Computed values

Within r2SCAN+rVV10, Ba2PbBrF5 (P4mm) is found to have a net magnetization of 0.0 μ_B/atom.
Within r2SCAN, rhombohedral SrOBr2 (R3m, #160) is found to have a net magnetization of 0.0 μ_B/atom.
Within HSE06, monoclinic KAuCl3 (C2/m, #12) is found to have a calculated E_g (direct) of 1.41 eV.
D022-TiGa3 (I4/mmm) was studied in r2SCAN, where its α²F-weighted log-average phonon energy from r2SCAN equals 18.8 meV and its λ_ep⟨(ħω)²⟩ with the r²SCAN functional equals 110 meV².
Within r2SCAN, orthorhombic TaNbSn (Cmcm, #63) is found to have a crystal density of 11.40 g/cc, an energy relative to competing phases of 34 meV per atom, a cohesive energy of 5.95 eV per atom and a DOS at the Fermi level of 0.38 per eV per atom.
Within PBEsol, trigonal La2CF (P-3m1, #164) is found to have a square-wire resistivity ρ (w = 8 nm, T = 300 K) of 128.9 uOhm cm.
Within HSE06, tetragonal Li2Be(CN2)2 (P4_2/mcm, #132) is found to have a formation energy per atom of -0.6 eV per atom.
hexagonal zinc telluride (P6_3mc, #186) was studied in a fit to the RPA's screening (on r2SCAN's bands), where its range-separation parameter equals 1.18 Å⁻¹.
Within r2SCAN, hexagonal Sc2AsTe (P6_3/mmc, #194) is found to have a cell volume per atom of 23 Å3/atom.
Within r2SCAN+D4, rhombohedral Li2Zr(CN2)3 (R-3c, #167) (remark: without LO-TO splitting) is found to have a highest optical phonon frequency at Γ of 2283 1/cm.
Within r2SCAN, orthorhombic RaPtO2 (Cmcm, #63) is found to have a net magnetization of 0.0 μ_B/atom.
Within r2SCAN, tetragonal Na5PrW4O16 (I4_1/a, #88) (NM calculation) is found to have a crystal density of 5.54 g/cc.
orthorhombic LaScS3 (Pnma, #62) was studied in r2SCAN+rVV10, where its crystal density equals 4.11 g/cc, its energy relative to competing phases equals -25 meV per atom and its cohesive energy equals 5.95 eV per atom.
BaIn4 (I4/mmm) was studied in r2SCAN, where its electrical resistivity at 300 K equals 28 uOhm cm.
NaCuH3 (Pm-3m) was studied in linear response in PBEsol, where its electron-phonon interaction constant λ equals 0.45.
orthorhombic MgPdIn (Pnma, #62) was studied in r2SCAN, where its flat-surface solar absorptance equals 31 %, its −ε′/ε″ (633 nm) equals 0.61, its reflectance at 633 nm equals 62 % and its light transmittance τ_v of a layer of thickness 10 nm under daylight illumination equals 27 %.
BaPtV2O8 (C2/m) was studied in r2SCAN, averaged at 300 K, where its average hole effective mass equals 2.45 mₑ.
Tl3MoO3F3 (R3) was studied in DD-r2SCANH with spin-orbit coupling, where its E_g^dir − E_g (DD-r2SCANH) equals 0.13 eV.
Within r2SCAN, monoclinic PbHgI4 (C2/m, #12) is found to have a conduction-band effective mass of 0.40 mₑ.
Within PBE, rhombohedral ordered Mg2.5Hg0.5In1.5Al0.5 (R3m, #160) is found to have a crystal density of 5.12 g/cc, an energy relative to competing phases of 57 meV per atom, a cohesive energy of 1.87 eV per atom and a DOS at the Fermi level of 0.40 per eV per atom.
1H-CaAlSi (P-6m2) was studied in r2SCAN+rVV10, where its minimum ħω_p over polarizations equals 3.57 eV, its flat-surface solar absorptance equals 55 %, its −ε′/ε″ (633 nm) equals 0.00 and its reflectance at 633 nm equals 33 %.
Within r2SCAN, rhombohedral CsRb2Ag3Bi2 (R3m, #160) is found to have a formation energy per atom of -0.3 eV per atom.
Within optB86b-vdW, rhombohedral YBrF (R-3m, #166) is found to have a net magnetization of 0.0 μ_B/atom.
Within r2SCAN, GaSeBr (Pmn21) is found to have a conduction-band effective mass of 0.31 mₑ.